DFT results

According to r2SCAN+rVV10 shifted to the HSE06 gap, Rb2TlCaCl5 (P4/mmm) has a refractive index at long wavelengths of 1.67, an electronic permittivity of 2.78, a refractive index at 589 nm of 1.70, a birefringence at long wavelengths of 0.022, a birefringence at 589 nm of 0.020 and a Abbe number of 30.